NiZr4S8 [C2/m] by r²SCAN → formation energy -1.62 eV per atom
GaSeCl [Pnnm] by r2SCAN+rVV10 → formation energy -1.04 eV per atom